DFT results

1. reaction in which Br2 in water oxidizes the indium–arsenic bond of the InAs model cluster In(OH)2(H2O)-AsH2, 3 extra explicit H2O, [etchant] = 1 M, multistep oxidation pathway: PBE0-D3(BJ)/SMD//B3LYP-D4 (remark: this method missed its lab check; includes the metal's uptake of water; the metal may hold too few waters) relative Gibbs energy of the pre-reactive complex (25 °C, separated reactants as zero) 1.3 kJ/mol, Gibbs energy of the intermediate relative to the separated reactants (with the bond whole and no new group other than water on the metal after the oxidant has split, 25 °C) -160.8 kJ/mol, free energy of the product complex with respect to the isolated reactants at 25 °C -242.8 kJ/mol
2. aqueous cleavage of the In-O bond of In(OH)2(H2O)-OZn(OH)(H2O)2 (a cluster model of an oxide of In, Ga, Zn or Sn, such as IGZO or ITO) by H2O2 (keeping its O-O bond), explicit solvation by 3 further H2O, 1 mol dm⁻³ etchant, mechanism in which the metal first coordinates the new ligand: ωB97M-V/C-PCM//B3LYP-D4 (remark: this method missed its lab check; includes the metal's uptake of water; the metal may hold too few waters; forms with a further bridge, which can be much lower, were left out) relative Gibbs energy of the pre-reactive complex (25 °C, separated reactants as zero) -4.6 kJ/mol, ΔG of TS1 for In-O bond formation at 25 °C with respect to the separate reactants -1.8 kJ/mol, G_rel of the 1st intermediate (intact bond, new metal-bound group other than H2O, T = 25 °C, referenced to separated reactants) -14.4 kJ/mol, Gibbs free energy of the second transition state (H transfer) relative to the separated reactants at 25 °C -12.2 kJ/mol, free energy of intermediate 2, with the bond unbroken and a new non-aqua ligand on the metal centre, relative to the isolated reactants at 25 °C -10.8 kJ/mol, ΔG(TS3, H transfer) vs. separated reactants at 25 °C 23.5 kJ/mol
3. aqueous cleavage of the Si-O bond of Si(CH2SiH3)(OH)2-OSiH3 (a cluster model of a low-k film or a silane's monolayer) by OH⁻, with 3 extra explicit water molecules and 1 M etchant, via an associative route: LC-ωPBE-D3(BJ)/SMD//B3LYP-D4 (remark: this method missed its lab check) relative Gibbs energy of the pre-reactive complex (25 °C, separated reactants as zero) -14.5 kJ/mol, ΔG of TS1 for Si-O bond formation at 25 °C with respect to the separate reactants 54.9 kJ/mol, ΔG(separated reactants → intermediate adduct) at 25 °C 31.1 kJ/mol, free energy of the second transition state (Si–O bond breaking) relative to the isolated reactants at 25 °C 45.0 kJ/mol, free energy of the product complex with respect to the isolated reactants at 25 °C -1.9 kJ/mol
4. Ge–Si hydrolysis (cluster: GeHF2-SiH3, model for: SiGe, reagent and solvent: water), associative pathway in pure water, 3 extra explicit H2O: PBE0-D3(BJ)/SMD//B3LYP-D4 (remark: this method missed its lab check) relative Gibbs energy of the pre-reactive complex (25 °C, separated reactants as zero) 17.5 kJ/mol, G(TS1) − G(separated reactants) for Ge–O bond formation with H transfer at 25 °C 64.8 kJ/mol, ΔG(separated reactants → intermediate adduct) at 25 °C 29.0 kJ/mol, ΔG‡ of the second TS (Ge–Si scission with H transfer, 25 °C) measured from the separated reactants 157.6 kJ/mol, free energy of the product complex with respect to the isolated reactants at 25 °C 9.5 kJ/mol
5. H3O⁺-mediated Si–O bond hydrolysis in Si(OSiH3)F2–OSiH3 (SiO2 cluster model) in aqueous solution, with 3 extra explicit water molecules and 1 M etchant, via an associative route: PBE0-D3(BJ)/SMD//B3LYP-D4 (remark: this method missed its lab check; probably too high, as the hydronium must stay beside the bond) relative Gibbs energy of the pre-reactive complex (25 °C, separated reactants as zero) 38.9 kJ/mol, ΔG of TS1 for Si-O bond formation at 25 °C with respect to the separate reactants 76.0 kJ/mol, free-energy difference at 25 °C (first intermediate, an adduct, minus separated reactants) 70.2 kJ/mol, Gibbs free energy of the second transition state (H transfer) relative to the separated reactants at 25 °C 77.8 kJ/mol, Gibbs energy ΔG of the 2nd intermediate (addition complex) relative to the infinitely separated reactants at 25 °C 78.1 kJ/mol, G(INT3, adduct) − G(separated reactants) at 25 °C 77.8 kJ/mol
6. aqueous H2SO5 oxidation of the Si-C bond in a Si(OSiH3)3-CH3 cluster representing low-k SiCOH, stepwise oxidation by 1 molar preassociated etchant with 3 added explicit waters: ωB97M-V/C-PCM//B3LYP-D4 (remark: this method missed its lab check) relative Gibbs energy of the pre-reactive complex (25 °C, separated reactants as zero) 32.2 kJ/mol, ΔG_TS1 vs. isolated reactants (Si–O bond making plus 2 H transfers, T = 25 °C) 104.2 kJ/mol, ΔG(separated reactants → intermediate adduct) at 25 °C 109.6 kJ/mol, free energy of the product complex with respect to the isolated reactants at 25 °C -313.5 kJ/mol
7. cleavage of the Ge–Ge bond in GeH2F-GeH3 (Ge cluster model) by F⁻ in aqueous solution, direct reaction in 1 M etchant without forming an adduct, 3 extra explicit solvent waters: ωB97M-V/C-PCM//B3LYP-D4 (remark: this method missed its lab check) relative Gibbs energy of the pre-reactive complex (25 °C, separated reactants as zero) 48.1 kJ/mol, Gibbs energy of the first transition state relative to the separated reactants (Ge-F forms, Ge-O forms and Ge-Ge breaks, 25 °C) 109.1 kJ/mol, free energy at 25 °C of the bond-cleaved intermediate with a new group on the centre, relative to the isolated reactants 101.7 kJ/mol, Gibbs free energy of the second transition state (H transfer) relative to the separated reactants at 25 °C 112.7 kJ/mol, free energy of the product complex with respect to the isolated reactants at 25 °C 0.8 kJ/mol
8. aqueous cleavage of the Si-O bond of SiF2-O in the ring SiF2O(SiH2O)3 (a cluster model of SiO2) by water, associative pathway in pure water, 3 extra explicit H2O: r²SCAN-D4/SMD//B3LYP-D4 (remark: this method missed its lab check) relative Gibbs energy of the pre-reactive complex (25 °C, separated reactants as zero) 15.4 kJ/mol, ΔG of TS1 for Si-O bond formation at 25 °C with respect to the separate reactants 31.4 kJ/mol, free-energy difference at 25 °C (first intermediate, an adduct, minus separated reactants) 14.3 kJ/mol, Gibbs free energy of the second transition state (H transfer) relative to the separated reactants at 25 °C 8.5 kJ/mol, Gibbs energy ΔG of the 2nd intermediate (addition complex) relative to the infinitely separated reactants at 25 °C 9.9 kJ/mol, G(TS3, Si-O breaking + H transfer) − G(separated reactants) at 25 °C 38.4 kJ/mol
9. the aqueous cleavage of the Si-C bond of Si(CH3)3-CH3 (a cluster model of a low-k organosilicate) by acid hydrolysis with H3O⁺, 3 further explicit waters, etchant at 1 mol/L, dissociative path: ωB97M-V/SMD//B3LYP-D4 (remark: this method missed its lab check; probably too high, as the hydronium must stay beside the bond) relative Gibbs energy of the pre-reactive complex (25 °C, separated reactants as zero) 32.2 kJ/mol, Gibbs energy of the first transition state relative to the separated reactants (Si-C breaks and H transfer, 25 °C) 155.8 kJ/mol, ΔG of INT relative to isolated reactants at 25 °C (bond broken, vacated site empty) 127.5 kJ/mol, ΔG‡ of TS2 (Si–O bond making with H transfer, 25 °C) measured from the separated reactants 133.0 kJ/mol, free energy of the product complex with respect to the isolated reactants at 25 °C -55.0 kJ/mol
10. the aqueous cleavage of the Si-O bond of Si(OH)3-OSi(OH)3 (a cluster model of SiO2) by acid hydrolysis with H3O⁺, 1 further explicit water, etchant at 1 mol/L, associative path: DLPNO-CCSD(T)/CBS//B3LYP-D4 plus ωB97M-V/SMD solvation (remark: this method missed its lab check; with so few waters the separated reactants lie too high, so the etchant seems too reactive) relative Gibbs energy of the pre-reactive complex (25 °C, separated reactants as zero) 21.9 kJ/mol, ΔG(separated reactants → intermediate adduct) at 25 °C 77.6 kJ/mol, ΔG‡ of the second TS (Si–O scission with H transfer, 25 °C) measured from the separated reactants 87.4 kJ/mol, free energy of the product complex with respect to the isolated reactants at 25 °C 44.8 kJ/mol
11. the aqueous cleavage of the Si-C bond of Si(OH)3-C≡CH (a cluster model of a low-k film, as made or after a plasma) by OH⁻, 3 further explicit waters, etchant at 1 mol/L, associative path: r²SCAN-D4/SMD//B3LYP-D4 (remark: this method missed its lab check) relative Gibbs energy of the pre-reactive complex (25 °C, separated reactants as zero) -26.7 kJ/mol, G(TS1) − G(separated reactants) for Si–O bond formation with H transfer at 25 °C 34.1 kJ/mol, ΔG(separated reactants → intermediate adduct) at 25 °C 0.7 kJ/mol, Gibbs energy of the Si–C cleavage/H-transfer transition state (TS2) at 25 °C measured from the reactants at infinite separation 23.9 kJ/mol, free energy of the product complex with respect to the isolated reactants at 25 °C -67.8 kJ/mol
12. Si–Si bond rupture in aqueous medium with HF2⁻ as the etching species (silicon represented by the cluster SiH2(OH)–Si(OH)3), with 3 extra explicit water molecules and 1 M etchant, via an associative route: PBE0-D3(BJ)/SMD//B3LYP-D4 (remark: this method missed its lab check) relative Gibbs energy of the pre-reactive complex (25 °C, separated reactants as zero) -4.8 kJ/mol, G(TS1) − G(separated reactants) for Si–F bond formation with H transfer at 25 °C 52.6 kJ/mol, free-energy difference at 25 °C (first intermediate, an adduct, minus separated reactants) 3.4 kJ/mol, Gibbs free energy of TS2 (Si–F bond formation) relative to the separated reactants at 25 °C 82.6 kJ/mol, Gibbs energy ΔG of the 2nd intermediate (addition complex) relative to the infinitely separated reactants at 25 °C 52.2 kJ/mol, Gibbs energy of the third transition state relative to the separated reactants (Si-Si breaks, 25 °C) 94.2 kJ/mol
13. Si-Si oxidation in Si(SiH3)2(OH)-SiH3 (Si cluster model) by aqueous H2O2 + NH3, stepwise oxidation by 1 molar preassociated etchant with 3 added explicit waters: ωB97M-V/SMD//B3LYP-D4 (remark: this method missed its lab check) relative Gibbs energy of the pre-reactive complex (25 °C, separated reactants as zero) 16.0 kJ/mol, G(TS1) − G(separated reactants) for Si–O bond formation with H transfer at 25 °C 52.2 kJ/mol, ΔG(separated reactants → intermediate adduct) at 25 °C 34.0 kJ/mol, TS2 free energy relative to the sum of the isolated reactants (Si-O forms as Si-Si and O-O break with H transfer, T = 25 °C) 50.2 kJ/mol, free energy of the product complex with respect to the isolated reactants at 25 °C -502.0 kJ/mol
14. aqueous cleavage of the Ge-Ge bond of GeH2(GeH3)-GeH3 (a cluster model of germanium) by HF with HCl, 3 additional explicit water molecules, 1 M preassociated etchant, direct pathway without adduct formation: ωB97M-V/C-PCM//B3LYP-D4 (remark: this method missed its lab check) relative Gibbs energy of the pre-reactive complex (25 °C, separated reactants as zero) 60.3 kJ/mol, ΔG‡ relative to separated reactants (Ge-F forming, Ge-Ge breaking, 2 H transfers, 25 °C) 173.8 kJ/mol, free energy of the product complex with respect to the isolated reactants at 25 °C 39.9 kJ/mol
15. aqueous cleavage of the Si-C bond of Si(OH)3-CH2OH (a cluster model of a low-k film, as made or after a plasma) by water, associative pathway in pure water, 3 extra explicit H2O: DLPNO-CCSD(T)/CBS//B3LYP-D4 plus ωB97M-V/SMD solvation (remark: this method missed its lab check) relative Gibbs energy of the pre-reactive complex (25 °C, separated reactants as zero) 13.2 kJ/mol, ΔG(separated reactants → intermediate adduct) at 25 °C 95.1 kJ/mol, Gibbs energy of the Si–C cleavage/H-transfer transition state (TS2) at 25 °C measured from the reactants at infinite separation 176.4 kJ/mol, free energy of the product complex with respect to the isolated reactants at 25 °C -102.6 kJ/mol
16. the aqueous cleavage of the Si-Si bond of Si(OH)3-SiH3 (a cluster model of silicon) by F⁻, 2 further explicit waters, etchant at 1 mol/L, associative path: ωB97M-V/SMD//B3LYP-D4 (remark: this method missed its lab check) relative Gibbs energy of the pre-reactive complex (25 °C, separated reactants as zero) 0.0 kJ/mol, ΔG of TS1 for Si-F bond formation at 25 °C with respect to the separate reactants 24.4 kJ/mol, free-energy difference at 25 °C (first intermediate, an adduct, minus separated reactants) 9.9 kJ/mol, free energy of the Si–Si cleavage transition state TS2 at 25 °C relative to the reactants at infinite separation 35.0 kJ/mol, Gibbs free energy change at 25 °C from the separated reactants to the second intermediate, with the bond broken and a new group bonded to the central atom 4.7 kJ/mol, ΔG(TS3, H transfer) vs. separated reactants at 25 °C 7.3 kJ/mol
17. F⁻-mediated splitting of InF2(H2O)-OIn(OH)2(H2O) (In2O3 model cluster) at its In–O bond under aqueous conditions, explicit solvation by 3 further H2O, 1 mol dm⁻³ etchant, mechanism in which the metal first coordinates the new ligand: LC-ωPBE-D3(BJ)/SMD//B3LYP-D4 (remark: this method missed its lab check; includes the metal's uptake of water; the metal may hold too few waters; forms with a further bridge, which can be much lower, were left out) relative Gibbs energy of the pre-reactive complex (25 °C, separated reactants as zero) -40.3 kJ/mol, ΔG of TS1 for In-F bond formation at 25 °C with respect to the separate reactants -11.4 kJ/mol, free energy at 25 °C of the intermediate with the bond unbroken and a new non-aqua ligand on the metal centre, relative to the isolated reactants -61.4 kJ/mol, free energy of the second transition state (In–O bond breaking) relative to the isolated reactants at 25 °C -9.6 kJ/mol, free energy of the product complex with respect to the isolated reactants at 25 °C -13.1 kJ/mol
18. aqueous cleavage of the Si-B bond of Si(OH)3-BH3⁻ (a cluster model of boron-doped silicon) by HF, direct reaction in 1 M etchant without forming an adduct, 3 extra explicit solvent waters: ωB97M-V/C-PCM//B3LYP-D4 (remark: this method missed its lab check) relative Gibbs energy of the pre-reactive complex (25 °C, separated reactants as zero) 8.2 kJ/mol, Gibbs energy at 25 °C of the hydrogen-transfer transition state TS1 with respect to the infinitely separated reactants 72.6 kJ/mol, Gibbs energy of the uncleaved intermediate referenced to infinitely separated reactants at 25 °C 5.3 kJ/mol, Gibbs energy of the second transition state relative to the separated reactants (Si-F forms and Si-B breaks, 25 °C) 29.6 kJ/mol, free energy of the product complex with respect to the isolated reactants at 25 °C -113.9 kJ/mol
19. oxidation of the Si-Ge bond in the SiGe cluster model Si(GeH3)3-GeH3 by aqueous peracetic acid, 3 additional explicit water molecules, 1 M etchant, single-step oxidation: ωB97M-V/SMD//B3LYP-D4 (remark: this method missed its lab check) relative Gibbs energy of the pre-reactive complex (25 °C, separated reactants as zero) 20.3 kJ/mol, Gibbs energy of the transition state relative to the separated reactants (Si-O forms, Ge-O forms, Si-Ge breaks, O-O breaks and H transfer, 25 °C) 130.2 kJ/mol, free energy of the product complex with respect to the isolated reactants at 25 °C -380.5 kJ/mol
20. the aqueous cleavage of the Ge-Ge bond of Ge(GeH3)2(OH)-GeH3 (a cluster model of germanium) by water, 3 further explicit waters, in pure water, direct path with no adduct: ωB97M-V/SMD//B3LYP-D4 (remark: this method missed its lab check) relative Gibbs energy of the pre-reactive complex (25 °C, separated reactants as zero) 14.1 kJ/mol, free energy at 25 °C of the bond-cleaved intermediate with a new group on the centre, relative to the isolated reactants 129.5 kJ/mol, free energy of the product complex with respect to the isolated reactants at 25 °C 14.4 kJ/mol
21. aqueous reaction Si(NH2)2(OH)-NHSiH3 + H2PO4⁻ (Si–N scission, SiN_x cluster model), with 3 extra explicit water molecules and 1 M etchant, via an associative route: r²SCAN-D4/SMD//B3LYP-D4 (remark: this method missed its lab check) relative Gibbs energy of the pre-reactive complex (25 °C, separated reactants as zero) -3.9 kJ/mol, G(TS1) − G(separated reactants) for Si–O bond formation with H transfer at 25 °C 29.4 kJ/mol, free-energy difference at 25 °C (first intermediate, an adduct, minus separated reactants) -34.2 kJ/mol, Gibbs free energy of the second transition state (H transfer) relative to the separated reactants at 25 °C -15.4 kJ/mol, Gibbs energy ΔG of the 2nd intermediate (addition complex) relative to the infinitely separated reactants at 25 °C -22.0 kJ/mol, free energy of the product complex with respect to the isolated reactants at 25 °C -33.1 kJ/mol
22. Si-N bond breaking by H2O (NH3-assisted, aqueous, Si3N4 cluster model Si(NHSiH3)2(OH)-NHSiH3), with 3 extra explicit water molecules and 1 M etchant, via an associative route: ωB97M-V/C-PCM//B3LYP-D4 (remark: this method missed its lab check) relative Gibbs energy of the pre-reactive complex (25 °C, separated reactants as zero) 26.5 kJ/mol, ΔG of TS1 for Si-O bond formation at 25 °C with respect to the separate reactants 61.7 kJ/mol, free-energy difference at 25 °C (first intermediate, an adduct, minus separated reactants) 61.1 kJ/mol, Gibbs free energy of the second transition state (H transfer) relative to the separated reactants at 25 °C 66.8 kJ/mol, Gibbs energy ΔG of the 2nd intermediate (addition complex) relative to the infinitely separated reactants at 25 °C 69.3 kJ/mol, ΔG(TS3, H transfer) vs. separated reactants at 25 °C 80.2 kJ/mol
23. reaction in which H2O2 in water oxidizes the gallium–antimony bond of the GaSb model cluster Ga(OH)2(H2O)-SbH2, 3 extra explicit H2O, [etchant] = 1 M, multistep oxidation pathway: LC-ωPBE-D3(BJ)/SMD//B3LYP-D4 (remark: this method missed its lab check; includes the metal's uptake of water; the metal may hold too few waters) relative Gibbs energy of the pre-reactive complex (25 °C, separated reactants as zero) 0.0 kJ/mol, G(TS1) − G(separated reactants) for Ga–O bond formation with H transfer at 25 °C 68.1 kJ/mol, free energy at 25 °C of the intermediate with the bond unbroken and a new non-aqua ligand on the metal centre, relative to the isolated reactants 3.5 kJ/mol, Gibbs energy of the second transition state relative to the separated reactants (Ga-O forms, Sb-O forms, Ga-Sb breaks and O-O breaks, 25 °C) 131.2 kJ/mol, free energy of the product complex with respect to the isolated reactants at 25 °C -347.9 kJ/mol
24. HF-mediated water attack that cleaves the Si–O bond of Si(CH3)3-OSiH3 (a molecular model of a low-κ organosilicate) in aqueous solution, direct reaction in 1 M etchant without forming an adduct, 3 extra explicit solvent waters: LC-ωPBE-D3(BJ)/SMD//B3LYP-D4 (remark: this method missed its lab check) relative Gibbs energy of the pre-reactive complex (25 °C, separated reactants as zero) 25.8 kJ/mol, activation free energy with respect to the isolated reactants at 25 °C (Si–O scission with new Si–O bond formation and 5 H transfers) 109.7 kJ/mol, free energy of the product complex with respect to the isolated reactants at 25 °C 42.3 kJ/mol